Within r²SCAN+rVV10, a film of cubic Y<sub>2</sub>O<sub>3</sub> (110) on bcc W (110) (remark: this method missed its lab check) is found to have a static permittivity of the film along the normal of 12.5. Within r²SCAN+rVV10 with HSE06 band edges, orthorhombic RbO (011) on orthorhombic LaScO<sub>3</sub> (111) is found to have a valence offset (film less substrate) of 2.10 eV and a conduction offset (film less substrate) of -0.24 eV.